## RhSbO₄(010) slab (#14), 6.9 Å thick
DFT-PBEsol results
electron affinity: 6.0 eV

## HgTe (P3221), As substituting for Hg, 1 in 12
DFT-r2SCAN results
substitution energy: 1.4 eV

## NbPd₂, thin (010)-oriented layer, roughly 10 Å in thickness, outermost Pd sites occupied by Pt
DFT-PBEsol results
theoretical band gap: 0.0 eV

## Hf₃IrAu₂Al₃(101̄0) slab (#189), 11.6 Å thick
HISS results
remark: doubtful: it includes the strain energy of another functional's geometry
surface energy: 2.1 J/m²

## SnGeSeTe (#6)
DFT-r2SCAN results
remark: doubtful: the k-points may have missed a band edge, or a crossing of bands
theoretical widest gap near the Fermi level: 0.213 eV
theoretical gap between filled and empty levels: 0.213 eV

## In₇P₅Sb₂ (#1), Ru on the In site (site 1 of 7), 1/14 substitution
DFT-PBEsol results
theoretical gap between filled and empty levels: 0.000 eV

## Sc4Sb3Se (Pmm2), S substituting for Se, 1 in 4
DFT-r2SCAN results
substitution energy: -0.1 eV

## Cd₄HgSe₂Te₃(010) slab (#160), 4.5 Å thick
HSEsol results
ionization energy: 6.0 eV

## Sr₂HfS₄ (#55)
HSE12s+SOC results
theoretical band gap: 2.5 eV

## Nb5Cu4Si4 (I4/m), Pd substituting for Cu, 1 in 12
r2SCAN+SOC results
density of states within about 0.4 eV of the Fermi level: 0.338 states/eV per atom

## NaNpCO₅(100) slab (#31), 7.3 Å thick
HISS results
ionization energy: 3.4 eV

## MgTeMoO₆ (#18)
optB88-vdW results
remark: doubtful
hole mass (harmonic mean over directions): 4.147 m_e

## TaMoO4 (I41md), (110) surface, 4.9 Å film
MS0 results
work function: 5.4 eV

## FePt5 (C2/m)
DFT-r2SCAN results
lattice constant a: 12.10 Å
lattice constant b: 2.757 Å
lattice constant c: 5.530 Å
density: 19.10 g/cm³
mean distance to the nearest neighbour: 2.709 Å
β of the conventional cell: 103.5 °

## VW₂TaS₈ (#156), neutral interstitial vanadium, relative to the pure elements, supercell of 36 atoms
PET-OMat-S (machine-learned potential) results
remark: doubtful: it includes the strain energy of another functional's geometry
formation energy: 1.8 eV

## Sc₂VAsO₈ (#119)
DFT-r2SCAN results
remark: doubtful: two programs disagree under PBEsol
extinction coefficient at 193 nm: 1.154

## Sc₃SiS₂ (#12)
DFT (LDA) results
density of states within about 0.4 eV of the Fermi level: 0.341 states/eV per atom

## KSnFI2 (P21/m)
HSE06+D3 results
volume: 33 Å³ per atom

## Nb₅W (#65), neutral Nb vacancy (next to 8 Nb), 24-atom host supercell, W-rich regime
DFT-r2SCAN results
formation energy: 2.9 eV

## WPt₃ (#194), Nb on the W site, 1/6 substitution
HISS results
density of states within about 0.4 eV of the Fermi level: 0.355 states/eV per atom

## TaRuRhNi (#47), Pt on the Ru site, 1/8 substitution
optB88-vdW results
density of states within about 0.4 eV of the Fermi level: 0.804 states/eV per atom

## In₂S₂Se, ultrathin sheet
LAK results
electron affinity: 5.7 eV

## CuZnF₅ (#15), neutral F vacancy (site 3 of 3), 28 atoms per supercell
HSE12 results
remark: not the ground state
theoretical gap between filled and empty levels: 1.397 eV
net spin moment of the cell: 7 μB
largest spin moment on one atom: 1.356 μB

## NbRuCo(112̄0) slab (#194), 8.4 Å thick
DFT-PBEsol results
density of states within about 0.2 eV of the Fermi level: 0.796 states/eV per atom

## SrPt2In2 (C2/m), (110) surface, 12.1 Å film
WC results
theoretical band gap: 0.0 eV

## Hf2TaS3Te3, Sb substituting for Te (site 2 of 3) in a sheet, 1 in 9
HSE12s results
work function: 4.8 eV

## Pd6Zn2B (Fm-3m), (111) surface, 4.6 Å film
DFT-HSE06 results
remark: doubtful
density of states within about 0.2 eV of the Fermi level: 0.337 states/eV per atom

## CaPtGe (#14)
PET-OMAD-S (machine-learned potential) results
formation energy: -0.9 eV per atom

## Mg₂Cd₄SSe₅ (#6)
DFT-HSE06 results
lattice constant a: 7.380 Å
lattice constant b: 4.273 Å
lattice constant c: 10.46 Å

## Sc₃Ni₄Ge₄ (#71), neutral Ni antisite on the Ge site (9-fold site), 33 atoms per supercell
DFT-r2SCAN results
remark: doubtful: the average over energy may be far from the value at the Fermi level itself, and can even change the other way
density of states within about 0.4 eV of the Fermi level: 0.553 states/eV per atom

## Ca₄RhAg₃ (#166), neutral Ag vacancy (next to 3 Ag, 8 Ca and 3 Rh), 32 atoms per supercell
DFT-r2SCAN results
density of states within about 0.4 eV of the Fermi level: 0.488 states/eV per atom

## SrYAgSe₃ (#12), neutral Ag vacancy, relative to the pure elements, supercell of 36 atoms
rMS-RPBEl results
remark: doubtful: it includes the strain energy of another functional's geometry
formation energy: 0.4 eV